Formula & Space group & System & Theory & Remark & Result \\
\hline
zinc blende cadmium(II) sulfide & - & C-on-Cd substitution (C_Cd), with the pure elements as reservoirs & HSE06 hybrid DFT & not checked against measurements & midgap formation energy 5.61 eV; preferred defect charge q with the electron chemical potential at mid-gap 2 e; E_f(q = +2, EF = E_VBM) 3.51 eV; E_f(q = +1, EF = E_VBM) 4.64 eV; E_f(q = 0, EF = E_VBM) 6.34 eV \\
bixbyite In2O3 & Ia-3 & interstitial Na, with the pure elements as reservoirs & rev-vdW-DF2 with HSE06 band edges & a lower state may be missing; not checked against measurements & midgap formation energy -0.83 eV; preferred defect charge q with the electron chemical potential at mid-gap 1 e \\
cristobalite-like germanium(IV) selenide & I-42d, #122 & B-on-Ge substitution (B_Ge), with the pure elements as reservoirs & HSE06 hybrid DFT & not checked against measurements & midgap formation energy 0.56 eV; preferred defect charge q with the electron chemical potential at mid-gap -1 e; E_f(q = +1, EF = E_VBM) 0.90 eV; E_f(q = -1, EF = E_VBM) 1.80 eV \\
cubic gallium(III) arsenide & - & Al-on-Ga substitution (Al_Ga), with the pure elements as reservoirs & HSE06 hybrid DFT & not checked against measurements & midgap formation energy -0.30 eV; preferred defect charge q with the electron chemical potential at mid-gap 0.00 e; E_f(q = 0, EF = E_VBM) -0.30 eV \\
2H-tungsten disulphide & P63/mmc, #194 & Fe-on-W substitution (Fe_W), with the pure elements as reservoirs & HSE06 hybrid DFT & a hybrid suits this metal reservoir poorly; not checked against measurements & midgap formation energy 3.18 eV; preferred defect charge q with the electron chemical potential at mid-gap -1 e; E_f(q = 0, EF = E_VBM) 3.49 eV; E_f(q = -1, EF = E_VBM) 3.97 eV; E_f(q = -2, EF = E_VBM) 5.11 eV; E_f(q = -4, EF = E_VBM) 8.08 eV \\
monoclinic hafnium dioxide & P21/c, #14 & interstitial C (C_i), with the pure elements as reservoirs & r²SCAN with HSE06 band edges & a lower state may be missing; not checked against measurements & midgap formation energy 4.73 eV; preferred defect charge q with the electron chemical potential at mid-gap 2 e \\
3C-carborundum & F-43m, #216 & interstitial Li (Li_i), with the pure elements as reservoirs & rev-vdW-DF2 with HSE06 band edges & a lower state may be missing; not checked against measurements & midgap formation energy 0.79 eV; preferred defect charge q with the electron chemical potential at mid-gap 1 e \\
2H-molybdenum(IV) telluride & - & S-on-Te substitution (S_Te), with the pure elements as reservoirs & r²SCAN+rVV10 with HSE06 band edges & not checked against measurements & midgap formation energy -0.86 eV; preferred defect charge q with the electron chemical potential at mid-gap 0.00 e \\
HfSiO4 & I41/amd & P on Si's site, with the pure elements as reservoirs & r²SCAN with HSE06 band edges & not checked against measurements & midgap formation energy 1.97 eV; preferred defect charge q with the electron chemical potential at mid-gap 1 e \\
CuAu-ordered Ga0.5Al0.5As & P-4m2, #115 & Mo-on-Ga substitution (Mo_Ga), an ordered alloy, with the pure elements as reservoirs & HSE06 hybrid DFT & a hybrid suits this metal reservoir poorly; not checked against measurements & midgap formation energy 2.84 eV; preferred defect charge q with the electron chemical potential at mid-gap 1 e; E_f(q = +1, EF = E_VBM) 1.92 eV; E_f(q = 0, EF = E_VBM) 2.91 eV; E_f(q = -1, EF = E_VBM) 4.42 eV \\
ferroelectric LiTaO3 & R3c & Cu on Li's site, with the pure elements as reservoirs & HSE06 hybrid DFT & not checked against measurements & midgap formation energy 3.03 eV; preferred defect charge q with the electron chemical potential at mid-gap 1 e; E_f(q = +4, EF = E_VBM) -1.84 eV; E_f(q = +2, EF = E_VBM) -1.18 eV; E_f(q = +1, EF = E_VBM) 0.29 eV; E_f(q = 0, EF = E_VBM) 3.39 eV \\
α-TeO2 & P41212 & Ga on Te's site, with the pure elements as reservoirs & r²SCAN with HSE06 band edges & not checked against measurements & midgap formation energy -1.47 eV; preferred defect charge q with the electron chemical potential at mid-gap -1 e \\
ordered Ga0.125Al0.875N & Cm, #8 & interstitial C (C_i), an ordered alloy, with the pure elements as reservoirs & rev-vdW-DF2 with HSE06 band edges & a lower state may be missing; not checked against measurements & midgap formation energy 6.32 eV; preferred defect charge q with the electron chemical potential at mid-gap 1 e \\
IGZO & R3m, #160 & Mg-on-Ga substitution (Mg_Ga), with the pure elements as reservoirs & HSE06 hybrid DFT & a lower state may be missing; not checked against measurements & midgap formation energy -0.13 eV; preferred defect charge q with the electron chemical potential at mid-gap -1 e; E_f(q = +1, EF = E_VBM) 0.40 eV; E_f(q = 0, EF = E_VBM) 0.82 eV; E_f(q = -1, EF = E_VBM) 1.38 eV \\
Si2CN4 & Aea2 & As on Si's site, with the pure elements as reservoirs & r²SCAN with HSE06 band edges & not checked against measurements & midgap formation energy 5.08 eV; preferred defect charge q with the electron chemical potential at mid-gap -1 e \\
ordered In0.125Al0.875N & Cm, #8 & interstitial Zn (Zn_i), an ordered alloy, with the pure elements as reservoirs & HSE06 hybrid DFT & a lower state may be missing; not checked against measurements & midgap formation energy 4.14 eV; preferred defect charge q with the electron chemical potential at mid-gap 2 e; E_f(q = +2, EF = E_VBM) -0.41 eV; E_f(q = 0, EF = E_VBM) 7.12 eV \\
lead zirconate titanate 50/50 & R3m, #160 & Ga-on-Zr substitution (Ga_Zr), with the pure elements as reservoirs & rev-vdW-DF2 with HSE06 band edges & not checked against measurements & midgap formation energy 4.98 eV; preferred defect charge q with the electron chemical potential at mid-gap -1 e \\
h-boron nitride & - & interstitial Cr (Cr_i), with the pure elements as reservoirs & rev-vdW-DF2 with HSE06 band edges & a lower state may be missing; not checked against measurements & midgap formation energy 4.11 eV; preferred defect charge q with the electron chemical potential at mid-gap 1 e \\
wurtzite CdSe & P63mc & Na on Cd's site, with the pure elements as reservoirs & r²SCAN+rVV10 with HSE06 band edges & not checked against measurements & midgap formation energy 0.20 eV; preferred defect charge q with the electron chemical potential at mid-gap -1 e \\
zinc blende Ge0.5Si0.5 & - & La-on-Ge substitution (La_Ge), with the pure elements as reservoirs & HSE06 hybrid DFT & not converged with the cell's size; a hybrid suits this metal reservoir poorly; not checked against measurements & midgap formation energy 2.37 eV; preferred defect charge q with the electron chemical potential at mid-gap -1 e; E_f(q = +1, EF = E_VBM) 2.19 eV; E_f(q = 0, EF = E_VBM) 2.50 eV; E_f(q = -1, EF = E_VBM) 2.92 eV \\
aluminium antimonide & F-43m, #216 & Ti-on-Al substitution (Ti_Al), with the pure elements as reservoirs & HSE06 hybrid DFT & a hybrid suits this metal reservoir poorly; not checked against measurements & midgap formation energy 0.82 eV; preferred defect charge q with the electron chemical potential at mid-gap 0.00 e; E_f(q = +1, EF = E_VBM) 0.75 eV; E_f(q = 0, EF = E_VBM) 0.82 eV; E_f(q = -1, EF = E_VBM) 1.76 eV \\
2H-MoS2 & P63/mmc & Sn on Mo's site, with the pure elements as reservoirs & HSE06 hybrid DFT & a hybrid suits this metal reservoir poorly; not checked against measurements & midgap formation energy 5.11 eV; preferred defect charge q with the electron chemical potential at mid-gap -1 e; E_f(q = 0, EF = E_VBM) 5.50 eV; E_f(q = -1, EF = E_VBM) 5.83 eV; E_f(q = -2, EF = E_VBM) 6.78 eV \\
cubic cerium(IV) oxide & - & interstitial C (C_i), with the pure elements as reservoirs & rev-vdW-DF2 with HSE06 band edges & a lower state may be missing; not checked against measurements & midgap formation energy 1.71 eV; preferred defect charge q with the electron chemical potential at mid-gap 4 e \\
ferroelectric LiNbO3 & R3c & Mg on Nb's site, with the pure elements as reservoirs & HSE06 hybrid DFT & a hybrid suits this metal reservoir poorly; not checked against measurements & midgap formation energy 4.74 eV; preferred defect charge q with the electron chemical potential at mid-gap -3 e; E_f(q = +2, EF = E_VBM) 3.90 eV; E_f(q = +1, EF = E_VBM) 5.08 eV; E_f(q = -3, EF = E_VBM) 12.58 eV \\